{"formula": "amorphous In-Zn-O with In:Zn = 2:1", "case": "Zn atom (bonded to 5 O; 2.93 Å from the defect) at interstitial H (charge +1; as a hydroxyl; nearest metals Zn at 2.4 Å, In at 2.5 Å, In at 2.6 Å, In at 2.7 Å and Zn at 2.8 Å)", "xc": "r2SCAN", "remark": "not checked against measurements; a learned potential made the glass; without the cell's charged background, about 0.2 eV higher per unit of positive charge; with the core hole its sign may differ", "Zn 1s XPS binding energy shift (initial-state approximation) referenced to the mean of all Zn sites in the defect-free film [eV]": -0.10, "Zn 1s binding energy shift in the initial-state approximation, relative to the same atom without the defect [eV]": 0.07}
{"formula": "amorphous indium gallium zinc oxide with an atomic ratio of In:Ga:Zn = 1:3:6", "case": "Zn atom (bonded to 5 O; 3.63 Å from the defect) at an O vacancy holding one H (charge -1; as H on metal; the missing O was bonded to 1 Ga and 3 Zn; nearest metals Zn at 1.9 Å, Zn at 2.0 Å, Ga at 2.1 Å, Zn at 2.7 Å and Ga at 2.8 Å)", "xc": "r2SCAN", "remark": "not checked against measurements; a learned potential made the glass; metals trap two of the electrons, and in HSE06 such forms are almost never as stable as charge +1; without the cell's charged background, about 0.2 eV higher per unit of positive charge; with the core hole its sign may differ", "Zn 1s XPS binding energy shift (initial-state approximation) referenced to the mean of all Zn sites in the defect-free film [eV]": -0.31, "Zn 1s binding energy shift in the initial-state approximation, relative to the same atom without the defect [eV]": -0.16}